Calculated properties

compound, space group, method, calculated Eg^dir [eV]
CsYMnBr6, P312, HSE06, 4.83